Computed values

Q: What does r2SCAN meta-GGA give for Cl substituting for Si at the coincidence interface of tetragonal MoSi2(110) with Ti-terminated TiN(111) (one solute atom per 0.71 nm², matched at 4:9 surface cells, rotated by 0.1°, TiN strained by 0.9% and 0.6%) (remark: not checked against measurements; an idealized interface, with no sites tried inside the TiN; the conductor would break within itself first)?
A: The FS segregation energy on the TiN side of the fracture with respect to substitutional solute in bulk MoSi2 (negative favors segregation) is -6.54 eV.

Task: estimate the r2SCAN meta-GGA result for Cl substituting for Mo at the coincidence interface of tetragonal MoSi2(110) with β-Si3N4(0001) (one solute atom per 0.53 nm², matched at 3:1 surface cells, rotated by 29.9°, Si3N4 strained by 3.1% and 2.8%) (remark: not checked against measurements; an idealized interface, with no sites tried inside the Si3N4; the fracture surfaces are metastable; includes a transfer of charge that parted faces wouldn't have).
Answer: FS segregation energy on the Si3N4 side of the fracture with respect to substitutional solute in bulk MoSi2 (negative favors segregation) -6.91 eV

Q: What does r2SCAN meta-GGA give for Mo substituting for Si at the coincidence interface of tetragonal MoSi2(110) with Si-terminated 3C-SiC(111) (one antisite atom per 0.71 nm², matched at 4:9 surface cells, rotated by 0.1°, SiC strained by -2% and -2.3%) (remark: not checked against measurements; an idealized interface, with no sites tried inside the SiC)?
A: The antisite segregation energy to the free MoSi2 fracture surface relative to a substitutional site in bulk MoSi2 (negative if bound) is -2.99 eV.

Task: estimate the r2SCAN meta-GGA result for As substituting for Si at the coincidence interface of tetragonal MoSi2(110) with Ta-terminated WC-type TaN(0001) (0.71 nm² of interface per solute atom, surface cell ratio 4:9, relative rotation 0.1°, residual TaN strain 2.8% / 2.5%) (remark: not checked against measurements; an idealized interface, with no sites tried inside the TaN; the host has moments that may be an artifact; the conductor would break within itself first).
Answer: free-surface segregation energy from a substitutional site in bulk MoSi2 (negative if bound), solute on the MoSi2 fracture surface -1.02 eV